Simulation summary

compound	case	theory	remark	core-level F 1s binding energy (from the Fermi level, calibrated to one measured line) [eV]
W(110) (clean surface)	F atom (in CF; bonded to C) of reacted CF2 (split into CF (on W) and F (on W)), adsorbed at an areal density of 0.88/nm²	PBEsol ΔSCF on r2SCAN+rVV10 geometries	its lab check passed, but had no case like this; other products may be lower	685.22